Crystal, Symmetry, Theory, Remark, Calculated band gap [eV]
Cr₂Ca₆O, "Fm3̄m, no. 225", HISS, not the ground state, 0.00
ordered Ba₀.₈Ca₀.₂O, "I4/m, no. 87", B1WC, -, 3.44